At the transition-state theory on optB88-vdW//r2SCAN+rVV10 level, the reaction [C4H7O2]* + MoCl5 → Cl* + [C4H7O2]MoCl4 at a full inhibitor layer of butanoic acid (bound by nPrCOOH + OH* → C4H7O2* + H2O; 3.4 per nm²), less one molecule per cell, on OH-terminated amorphous SiO2 (4.1 OH nm⁻²) (1.45 nm² supercell, gas pressure 10 Pa) (remark: not checked against measurements; one patch of a glass that a learned potential made; the slab has a lower form; with estimated vibrations) shows a log10 of the net turnover frequency in s⁻¹ at 250 °C, neglecting competing reactions of -6.1, a log10 of the net turnover frequency in s⁻¹ at 400 °C, neglecting competing reactions of -4.9 and a log10 of the net turnover frequency in s⁻¹ at 550 °C, neglecting competing reactions of -4.1.
At the transition-state theory on rev-vdW-DF2//r2SCAN+rVV10 level, the reaction [C5H7O2]* + Hf(NMe2)4 → NMe2* + [C5H7O2]Hf(NMe2)3 (Hf(NMe2)4 = tetrakis(dimethylamido)hafnium) at a full inhibitor layer of acetylacetone (enol) (bound by Hacac + NH2* → C5H7O2* + NH3; 3.4 per nm²), less one molecule per cell, on amorphous Si3N4 surface with 4.3 NH2 nm⁻² and 4.3 NH nm⁻² (1.16 nm² supercell, gas pressure 10 Pa) (remark: not checked against measurements; from a constrained structure, not a true saddle; its edge-sharing tetrahedra may be unusually reactive; one patch of a glass that a learned potential made; the final products' energy is unknown; the slab has a lower form; with estimated vibrations) shows a log10 of the net turnover frequency in s⁻¹ at 150 °C, neglecting competing reactions of -45.7, a log10 of the net turnover frequency in s⁻¹ at 250 °C, neglecting competing reactions of -38.2 and a log10 of the net turnover frequency in s⁻¹ at 350 °C, neglecting competing reactions of -33.1.
According to transition-state theory on r2SCAN+rVV10, the reaction [C2H5O]* + MoO2Cl2 → Cl* + [C2H5O]MoO2Cl at a full inhibitor layer of ethanol (bound by EtOH + OH* → C2H5O* + H2O; 5.4 per nm²) on OH-terminated amorphous Al2O3 (7.2 OH nm⁻²) (1.11 nm² supercell, gas pressure 10 Pa) (remark: not checked against measurements; an unconfirmed saddle; one patch of a glass that a learned potential made; the separated products may be too high; the slab has a lower form; with estimated vibrations) has a log10 of the net turnover frequency in s⁻¹ at 250 °C, neglecting competing reactions of 3.4, a log10 of the net turnover frequency in s⁻¹ at 400 °C, neglecting competing reactions of 2.4 and a log10 of the net turnover frequency in s⁻¹ at 550 °C, neglecting competing reactions of 1.8.
At the transition-state theory on rev-vdW-DF2//r2SCAN+rVV10 level, the reaction Ru(tmm)(CO)3 → C7H5O3Ru* + H* (by C-H scission; Ru(tmm)(CO)3 = tricarbonyl(trimethylenemethane)ruthenium) at a full inhibitor layer of 3-hexyne (bound by hexyne → C6H9* + ½ H2; 3.4 per nm²) on clean W(110) (1.48 nm² supercell, gas pressure 10 Pa) (remark: not checked against measurements; assumes that the H is carried off; the top may be a constrained point on the way into the layer; with estimated vibrations) shows a log10 of the net turnover frequency in s⁻¹ at 150 °C, neglecting competing reactions of -34.3, a log10 of the net turnover frequency in s⁻¹ at 250 °C, neglecting competing reactions of -28.4 and a log10 of the net turnover frequency in s⁻¹ at 350 °C, neglecting competing reactions of -24.3.
According to transition-state theory on r2SCAN+rVV10, the reaction Ru(cymene)(chd) → C16H21Ru* + H* (by C-H scission; Ru(cymene)(chd) = (1,3-cyclohexadiene)(p-cymene)ruthenium) at a full inhibitor layer of acetylacetone (enol) (bound by Hacac → C5H7O2* + ½ H2; 2.5 per nm²) on clean Ru(0001) (1.57 nm² supercell, gas pressure 10 Pa) (remark: not checked against measurements; a by-product's leaving isn't counted; a spectator ligand has slipped on or left its metal; assumes that the H is carried off; other bonds change too; the inhibitors move aside, over an unknown barrier; with estimated vibrations) has a log10 of the net turnover frequency in s⁻¹ at 150 °C, neglecting competing reactions of -12.1, a log10 of the net turnover frequency in s⁻¹ at 250 °C, neglecting competing reactions of -10.4 and a log10 of the net turnover frequency in s⁻¹ at 350 °C, neglecting competing reactions of -9.1.